KIn₂CSb [P4mm] was studied in r²SCAN, where its average volume per atom equals 28 Å3/atom.
AuInSTe [R3m] was studied in MACE-MPA-0 (machine-learned potential), where its average volume per atom equals 31 Å3/atom.
Within PET-OMat-S (machine-learned potential), Y₃Sc₂Al₂N₇ [R3m] ((0001) in-plane biaxial strain of -1%) is found to have an average volume per atom of 12 Å3/atom.
La₂MnFeO₆ [P4/mmm] was studied in SevenNet-l3i5 (machine-learned potential), where its average volume per atom equals 12 Å3/atom.
Within SevenNet-l3i5 (machine-learned potential), FeNiB₂ [Imma] is found to have an average volume per atom of 8 Å3/atom.
Within GFN1-xTB (tight binding), Sn₃SiGe₄ [P3m1] is found to have an average volume per atom of 27 Å3/atom.
MoReS2Se2 [Pm] (-2.4% biaxial strain in the (001) plane) was studied in PBE+D3(BJ), where its average volume per atom equals 18 Å3/atom.
In₂Ga₂As₃P [P3m1] ((101̄0) in-plane biaxial strain of +1%) was studied in PET-OMAD-S (machine-learned potential), where its average volume per atom equals 25 Å3/atom.